Calculated properties

Ag2HgSiTe4 (I-4) by the RPA on formation and cohesion (on r2SCAN's orbitals) → E_f (RPA) -0.12 eV per atom, RPA cohesive energy 2.53 eV per atom